Formula & Case & Method & Remark & Result \\
\hline
amorphous indium zinc oxide with an atomic In:Zn ratio of 2:1 & In atom (bonded to 6 O at 2.10 to 2.28 Å), defect-free quenched configuration #4 & r²SCAN & such values missed their lab check, which had only other elements; a learned potential made the glass & C_Q(¹¹⁵In) -164 MHz; η (EFG) 0.60 \\
a-In–Ga–Zn–O with cation ratio In:Ga:Zn = 3:2:1 & In atom (bonded to 5 O; 2.51 Å from the defect) at interstitial H (charge +1; as a hydroxyl; nearest metals In at 2.3 Å, In at 2.5 Å, In at 2.6 Å, Zn at 2.7 Å and In at 2.8 Å) & LAK on r2SCAN geometries & such values missed their lab check, which had only other elements; a learned potential made the glass & C_Q(¹¹⁵In) -124 MHz \\